First-principles data

- HfSiO₄ (I4₁/amd), Hᵢ-Y(Hf) associate, charge +1, spin 1/2, about C1 symmetry, nucleus: O with 1 Si at 1.60 Å, 1 Hf at 2.17 Å and 1 Y at 2.33 Å, 2.55 Å from the atom with the most spin: r2SCAN on HSE06 geometries ¹⁷O quadrupole coupling constant -3.09 MHz, atomic spin population (Voronoi partitioning) 0.052 electrons
- cubic Y₂O₃ (Ia3̄), Zr(Y)-Al(Y) associate, charge 0, spin 1/2, on the Y site with 6 O at a mean 2.28 Å and the Y site with 6 O at a mean 2.28 Å, about C1 symmetry, nucleus: O with 1 Al at 1.83 Å and 3 Y at 2.40 to 2.46 Å, 2.42 Å from the atom with the most spin: r2SCAN on HSE06 geometries ¹⁷O quadrupole coupling constant -2.18 MHz, atomic spin population (Voronoi partitioning) 0.045 electrons
- wurtzite ZnO, technetium on the zinc site, charge +3, spin 1, about C3v symmetry, nucleus: O with 1 Tc at 1.98 Å and 3 Zn at 2.09 Å, 1.98 Å from the atom with the most spin: r2SCAN on HSE06 geometries ¹⁷O quadrupole coupling constant -2.36 MHz, atomic spin population (Voronoi partitioning) 0.117 electrons
- ferroelectric orthorhombic HfO₂, Vac(O)-Si(Hf) associate, charge +1, spin 1/2, on the O site with 4 Hf at a mean 2.18 Å, about C1 symmetry, nucleus: O with 4 Hf at 2.12 to 2.32 Å, 4.11 Å from the atom with the most spin: DD-PBE0 on HSE06 geometries (remark: the electron may be partly the host's own; the sign means little, as η is near 1) ¹⁷O quadrupole coupling constant -1.16 MHz
- anatase (TiO₂), Mn(Ti), charge +1, spin 2, about Cs symmetry, nucleus: O with 1 Mn at 1.90 Å and 2 Ti at 1.94 to 1.99 Å, 1.9 Å from the atom with the most spin: r2SCAN on HSE06 geometries (remark: a lower, rearranged state exists; a state with opposed spins is lower; the ground state is unsure) ¹⁷O quadrupole coupling constant 2.65 MHz, atomic spin population (Voronoi partitioning) 0.034 electrons
- monoclinic ZrO2 (P21/c), N on O's site next to Nb on Zr's site, charge +1, spin 1/2, on the O site with 3 Zr at a mean 2.09 Å, about C1 symmetry, nucleus: O with 1 Nb at 1.91 Å and 2 Zr at 2.18 to 2.26 Å, 2.66 Å from the atom with the most spin: HSE06 (remark: this charge is never the stable one; the sign means little, as η is near 1) ¹⁷O quadrupole coupling constant -1.47 MHz, quadrupole asymmetry parameter 0.91
- alpha-Al₂O₃ (R3̄c), Oᵢ-Ge(Al) associate, charge 0, spin 1/2, about C1 symmetry, nucleus: O with 3 Al at 1.83 to 2.03 Å and 1 Ge at 1.88 Å, 3.89 Å from the atom with the most spin: DD-PBE0 on HSE06 geometries (remark: this charge is never the stable one; the sign means little, as η is near 1) ¹⁷O quadrupole coupling constant -3.68 MHz
- HfZrO₄ (Pc), Si(Hf)-F(O) associate, polar orthorhombic phase, Hf and Zr in alternate (001) planes, charge 0, spin 1/2, on the O site with 2 Hf and 1 Zr at a mean 2.11 Å, about C1 symmetry, nucleus: O with 1 Hf at 2.09 Å and 2 Zr at 2.09 to 2.17 Å, 2.53 Å from the atom with the most spin: r2SCAN on HSE06 geometries (remark: this charge is never the stable one) ¹⁷O quadrupole coupling constant 1.30 MHz, atomic spin population (Voronoi partitioning) 0.040 electrons
- MgO (Fm-3m), Ag on Mg's site, charge 0, spin 1/2, about D4h symmetry, nucleus: O with 5 Mg at 1.99 to 2.12 Å and 1 Ag at 2.26 Å, 2.26 Å from the atom with the most spin, mean of 4 alike: r2SCAN on HSE06 geometries ¹⁷O quadrupole coupling constant -0.98 MHz, atomic spin population (Voronoi partitioning) 0.045 electrons
- alpha-quartz SiO2 (P3221), S on O's site next to S on O's site, charge +1, spin 1/2, about C2 symmetry, nucleus: O with 2 Si at 1.61 to 1.62 Å, 3.38 Å from the atom with the most spin, mean of 2 alike: r2SCAN on HSE06 geometries ¹⁷O quadrupole coupling constant -5.13 MHz, atomic spin population (Voronoi partitioning) 0.007 electrons
- wurtzite AlN (P63mc), O on N's site next to O on N's site, charge -1, spin 1/2, about C1 symmetry, nucleus: O with 3 Al at 1.80 to 1.91 Å, part of the defect, 1.91 Å from the atom with the most spin: r2SCAN on HSE06 geometries (remark: this charge is never the stable one) ¹⁷O quadrupole coupling constant 2.83 MHz, atomic spin population (Voronoi partitioning) 0.023 electrons
- tetragonal SrTiO3 (I4/mcm), Ru on Ti's site, charge 0, spin 1, about C1 symmetry, nucleus: O with 1 Ti at 1.92 Å, 1 Ru at 1.99 Å and 2 Sr at 2.66 Å, 1.99 Å from the atom with the most spin: r2SCAN on HSE06 geometries (remark: some of the distortion may be the host's own) ¹⁷O quadrupole coupling constant -3.95 MHz, atomic spin population (Voronoi partitioning) 0.042 electrons
- β-Ga₂O₃, Ta(Ga), charge +1, spin 1/2, on the Ga site with 6 O at a mean 2.00 Å, about Cs symmetry, nucleus: O with 4 Ga at 1.87 to 2.09 Å, 3.66 Å from the atom with the most spin, mean of 2 alike: r2SCAN on HSE06 geometries (remark: sensitive to the k-mesh) ¹⁷O quadrupole coupling constant -2.31 MHz, atomic spin population (Voronoi partitioning) 0.005 electrons